Compound  Symmetry  Case  Functional  Remark  Result
ordered GaTe$_{0.25}$Se$_{0.75}$  #8  nanosheet, 1L nanosheet  LDA  doubtful: it includes the strain energy of another functional's geometry  E$_{form}$ -0.4 eV atom⁻¹
TaMoO4  P21/c  (001) surface, 9.9 Å film  PBE  doubtful: the cells may differ in a second way, such as a distortion that only some of them made, so their differences needn't come from the stated change  ionization potential 5.2 eV
EuY$_2$Se$_4$  #122  -  PBE0+D3(BJ)  -  computed largest energy gap near the Fermi level 2.458 eV; computed electronic gap between occupied and empty levels 2.458 eV; maximum spin magnetic moment on a single atom 6.887 μ_B
24H-CdI2  P3m1  sheet, 2 layers  optB88-vdW  -  electron effective mass 0.52 m_e
Si$_2$CGe  #156  -  GFN1-xTB (tight binding)  -  density of states within about 0.4 eV of the Fermi energy 0.090 states/eV per atom
ordered Cd$_{0.75}$Zn$_{0.25}$S$_{0.5}$Se$_{0.5}$  #8  (010)-oriented surface, film thickness 10.4 Å  HSE06@PBE  -  computed band gap 2.3 eV
niobium monoarsenide (NbAs)  #109  (110)-oriented surface, film thickness 7.3 Å  PBEsol  -  WF 4.1 eV
MoSi3C4  P3m1  (11-20) surface, 7.8 Å film  PBE  -  density of states within about 0.2 eV of the Fermi energy 0.268 states/eV per atom